DFT results

DFT (r2SCAN) predicts that the neutral point defect Al(As) (site 3 of 6) in In4Al3PAs6 (R3m, No. 160) (pure-element reservoirs, 42-atom supercell) has a formation energy of 2.98 eV.
DFT (PBEsol) predicts that the neutral point defect V(Pd) (10-fold site) in Pd5Sn7 (I4mm, No. 107) (36-atom host supercell, Sn-rich regime) has a formation energy of 0.16 eV.
MACE-MPA-0 (machine-learned potential) gives a neutral Ca vacancy in CaNi4Sb2 (P42/mnm) (28-atom cell, from the pure elements) a formation energy of 1.83 eV.
r²SCAN+SOC gives the neutral point defect In(Ru) (next to 6 Ru and 8 Ta) in Ta2Ru3In (P4/mmm, No. 123) (pure-element reservoirs, 24-atom supercell) a formation energy of 2.61 eV.
DFT (r2SCAN) gives a neutral Cu interstitial in ScCuSnS3 (P21/m) (36-atom cell, from the pure elements) a formation energy of 1.13 eV.
rVV10 predicts that the neutral point defect V(Se) (site 6 of 7) in ordered TiPtSe3.5Te0.5 (Pm, No. 6) (pure-element reservoirs, 24-atom supercell) has a formation energy of 1.63 eV.
AM05 gives the neutral point defect P(Sb) (next to 1 Al and 3 In) in ordered In0.5Al0.5P0.625Sb0.375 (Pm, No. 6) (pure-element reservoirs, 64-atom supercell) (remark: doubtful: it includes the strain energy of another functional's geometry) a formation energy of -0.60 eV.
SevenNet-0 (machine-learned potential) gives the neutral point defect V(S) (site 3 of 3) in ordered HfS0.75Se0.75Te0.5 (P1, No. 1) (pure-element reservoirs, 24-atom supercell) (remark: doubtful: it includes the strain energy of another functional's geometry) a formation energy of 3.30 eV.